{"compound": "orthorhombic Fe3Si2", "space_group": "Pnma, #62", "method": "DFT (r2SCAN)", "maximum local magnetic moment [μB]": 2.36, "μ_0M_s [T]": 1.23, "magnitude of the spin polarisation of the Fermi-level density of states [%]": 17, "energy change from FM to the most stable non-FM ordering [meV per magnetic atom]": 27}
{"compound": "monoclinic Li3O6TiV2", "space_group": "C2/m, #12", "method": "r²SCAN+U", "maximum local magnetic moment [μB]": 1.73, "μ_0M_s [T]": 0.00, "energy change from FM to the most stable non-FM ordering [meV per magnetic atom]": -92}
{"compound": "tetragonal Cl7Mn2Rb9Sb2", "space_group": "I4/mmm, #139", "method": "r²SCAN+rVV10", "maximum local magnetic moment [μB]": 4.26, "μ_0M_s [T]": 0.00, "energy change from FM to the most stable non-FM ordering [meV per magnetic atom]": -275}
{"compound": "YFeCo", "space_group": "P4/nmm", "method": "DFT (PBE)", "maximum local magnetic moment [μB]": 2.30, "μ_0M_s [T]": 0.67, "magnitude of the spin polarisation of the Fermi-level density of states [%]": 44, "energy change from FM to the most stable non-FM ordering [meV per magnetic atom]": 0.0}
{"compound": "MoMnP", "space_group": "Pnma", "method": "DFT (r2SCAN)", "maximum local magnetic moment [μB]": 2.59, "μ_0M_s [T]": 0.00, "magnitude of the spin polarisation of the Fermi-level density of states [%]": 0.0, "energy change from FM to the most stable non-FM ordering [meV per magnetic atom]": -68}
{"compound": "CeNi2Al3", "space_group": "P6/mmm", "method": "DFT (r2SCAN)", "maximum local magnetic moment [μB]": 0.57, "μ_0M_s [T]": 0.00, "magnitude of the spin polarisation of the Fermi-level density of states [%]": 0.0, "energy change from FM to the most stable non-FM ordering [meV per magnetic atom]": -15}
{"compound": "tetragonal HgMnO6V2", "space_group": "I41/amd, #141", "method": "r²SCAN+U", "maximum local magnetic moment [μB]": 3.97, "μ_0M_s [T]": 0.00, "energy change from FM to the most stable non-FM ordering [meV per magnetic atom]": -1}
{"compound": "Cs2NaTiBr6", "space_group": "Fm-3m", "method": "r²SCAN+rVV10", "maximum local magnetic moment [μB]": 0.85, "μ_0M_s [T]": 0.00, "energy change from FM to the most stable non-FM ordering [meV per magnetic atom]": -1}